{"compound": "Li27Mg6Mn5N22", "space_group": "P1", "method": "r²SCANh", "calculated energy band gap [eV]": 0.64}
{"compound": "Zn2InO4", "space_group": "No. 2", "method": "r²SCAN+rVV10", "magnetization M [μB per atom]": 0.00}
{"compound": "columbite-type cadmium metavanadate", "method": "G0W0 with the Bethe-Salpeter equation (from r²SCAN)", "calculated E_g^opt (G0W0+BSE) [eV]": 3.17, "G0W0-BSE energy of the first direct exciton [eV]": 3.20, "calculated binding energy of the exciton associated with the optical gap [eV]": 0.52}
{"compound": "MnPoO3", "space_group": "Pnma", "method": "r²SCAN+U with spin-orbit coupling", "canting angle [°]": 1.72, "net canted moment per magnetic ion [μB]": 0.144}
{"compound": "TiGeMoS4", "space_group": "No. 1", "method": "r²SCAN+rVV10", "formation enthalpy [eV/atom]": -1.00}
{"compound": "YZnGaO4", "space_group": "No. 14", "method": "r²SCAN", "theoretical density [g/cm³]": 5.60, "ΔE vs. competing phases [meV atom⁻¹]": 42, "atomization energy per atom [eV/atom]": 5.42}
{"compound": "NbNi3P3", "space_group": "Pbam", "method": "r²SCAN+rVV10", "magnetization M [μB per atom]": 0.00}
{"compound": "MgNi2Bi", "space_group": "No. 225", "method": "r²SCAN+rVV10", "magnetization M [μB per atom]": 0.00}
{"compound": "MoSi", "space_group": "Pm-3m", "method": "r²SCAN", "calculated energy band gap [eV]": 0.00}
{"compound": "MnInO(AsO4)", "space_group": "No. 14", "method": "r²SCAN+U+rVV10", "theoretical density [g/cm³]": 5.63, "ΔE vs. competing phases [meV atom⁻¹]": 20}
{"compound": "BaAgZnO3", "space_group": "No. 63", "method": "r²SCAN", "magnetization M [μB per atom]": 0.00}
{"compound": "Fe2P3O10Cl", "space_group": "No. 5", "method": "r²SCAN", "theoretical density [g/cm³]": 2.60, "ΔE vs. competing phases [meV atom⁻¹]": 29, "atomization energy per atom [eV/atom]": 5.12}
{"compound": "TiTcO4", "space_group": "No. 109", "system": "start: r²SCAN", "method": "spin-polarised G0W0 from r²SCAN", "E(lowest empty d) − E_CBM (G0W0, r2SCAN starting point) [eV]": 0.00}
{"compound": "K3CoFe3O8", "space_group": "No. 1", "method": "HSE", "calculated energy band gap [eV]": 2.64}
{"compound": "Li2V3O5", "space_group": "No. 2", "method": "r²SCAN+U", "degree of spin polarisation of a current flowing in the best direction [%]": 0.00, "maximum altermagnetic spin splitting [eV]": 0.00, "average altermagnetic (AM) splitting of opposite-spin bands [eV]": 0.000}
{"compound": "Ca3SiSe5", "space_group": "No. 11", "method": "r²SCAN", "formation enthalpy [eV/atom]": -1.66}